DFT results

NbPbSe$_2$ (P6$_3$/mmc) / r²SCAN+rVV10 / net spin moment: 0.00 μ_B/atom
AuO$_4$P (Ibam) / vdW-DF3-opt2 / net spin moment: 0.00 μ_B/atom
MgNb$_2$O$_9$Pb$_3$ (P$\bar{3}$m1) / DFT-r2SCAN / net spin moment: 0.00 μ_B/atom
RbKCoH5 (Pmmm) / DFT-r2SCAN / net spin moment: 0.00 μ_B/atom
LiBi2VO6 (R3) / DFT-r2SCAN / net spin moment: 0.00 μ_B/atom
CaNi$_2$P$_2$ (I4/mmm) / DFT-PBEsol / net spin moment: 0.00 μ_B/atom
zinc-blende BePo (F-43m) / DFT-r2SCAN / net spin moment: 0.00 μ_B/atom
SrRhPb3 (P4/nmm) / DFT-PBEsol / net spin moment: 0.00 μ_B/atom
CrSI (P42/mmc) / DFT-r2SCAN / net spin moment: 1.00 μ_B/atom
BaCuScTe$_3$ (Cmcm) / HSE06+D3 / net spin moment: 0.00 μ_B/atom
LaGe2O5F (Cm) / DFT-r2SCAN / net spin moment: 0.00 μ_B/atom
CsNbO$_6$W (P2$_1$2$_1$2$_1$) / DFT-r2SCAN / net spin moment: 0.00 μ_B/atom
La2Os2I (P-6m2) / r²SCAN+rVV10 / net spin moment: 0.00 μ_B/atom
tetragonal BaF$_4$Sn / DFT-r2SCAN / net spin moment: 0.00 μ_B/atom
Al$_2$AsSe$_6$Y (Pm) / r²SCAN+rVV10 / net spin moment: 0.00 μ_B/atom
BrCsGeI$_2$ (Cm) / r²SCAN+rVV10 / net spin moment: 0.00 μ_B/atom